Simulation summary

Mg2Cd5STe6 in R3m, -1.2% biaxial strain in the (0001) plane | hybrid DFT (HSE06) | lattice constant a 4.500 Å | lattice constant c 78.60 Å | density 5.090 g/cm³ | mean distance to the nearest neighbour 2.736 Å | shortest distance from S to its first shell of neighbours 2.438 Å | longest distance from S to its first shell of neighbours 2.681 Å